{"formula": "tetragonal HfNiPtZn", "sg": "I4̄m2, #119", "case": "point defect Sc(Hf), substitution level 1/8", "xc": "r2SCAN meta-GGA", "density of states within about 0.4 eV of the Fermi level [states/eV per atom]": 0.389}
{"formula": "cubic BRh₆Ti₂", "sg": "Fm3̄m, #225", "case": "point defect B(Rh)×, supercell of 36 atoms", "xc": "DFT (PBEsol)", "density of states within about 0.4 eV of the Fermi level [states/eV per atom]": 0.519}
{"formula": "tetragonal MgPPt₅", "sg": "P4/mmm, #123", "xc": "HISS", "density of states within about 0.4 eV of the Fermi level [states/eV per atom]": 0.276}
{"formula": "Ta2MoCo9", "sg": "P4/mmm", "case": "Cu substituting for Co (site 3 of 4), 1 in 36", "xc": "r2SCAN meta-GGA", "density of states within about 0.4 eV of the Fermi level [states/eV per atom]": 0.772}